- am-InGaZnO4, O atom (neighbours Ga at 1.81 Å (which has 4 O), Ga at 1.86 Å (4 O), In at 2.23 Å (6 O); 2.62 Å from the defect) at an O vacancy (charge +2; the missing O was bonded to 1 In, 1 Ga and 2 Zn; nearest metals Zn at 1.9 Å, Ga at 2.1 Å, Zn at 2.5 Å, In at 3.0 Å and Ga at 3.1 Å): r2SCAN ΔSCF (remark: not checked against measurements; a learned potential made the glass; without the cell's charged background, about 0.2 eV higher per unit of positive charge) O 1s core-level binding energy shift relative to the O average in the defect-free film 0.56 eV